First-principles data

r2SCAN meta-GGA predicts that K2Cu3Zn(PO4)3F (P21/m) has a shear modulus of 27.2 GPa, a Young's modulus of 68.3 GPa, a Poisson ratio of 0.26, a density of 3.81 g/cm³, a hydrostatic bulk modulus of 43.8 GPa and a universal anisotropy index of 1.7. r2SCAN meta-GGA gives Hf5In4Al (P4/mmm) a shear modulus of 62.5 GPa, a Young's modulus of 157 GPa, a Poisson ratio of 0.26, a density of 11 g/cm³, a hydrostatic bulk modulus of 108 GPa and a universal anisotropy index of 0.43.